DFT results

## CdCN2 (No. 166), applied [11-20]–[1-100] shear of +3.6%
r²SCAN+D3(BJ) results
elastic strain energy: 1.613 meV atom⁻¹
shear component of the stress tensor: 1.099 GPa

## TaMoVCrC2 (P4mm)
PBEsol+DMFT results
highest long-lived on-site d-electron moment in the paramagnetic (PM) phase: 0.210 μ_B
maximum equal-time d-shell moment: 1.920 μ_B
mass enhancement m*/m: 1.173

## Al4SiC4 (No. 186), under uniaxial strain of +2% in the [1-100] direction
PBEsol results
frequency of the lowest Γ-point optical mode (negative values denote imaginary frequencies): 80.49 cm-1

## CdPb3Se4 (No. 221)
HSE06 results
remark: doubtful: the cell and its end members may not have kept one structure
ΔE_mix vs. Fm-3m PbSe and Fm-3m CdSe: 44.44 meV atom⁻¹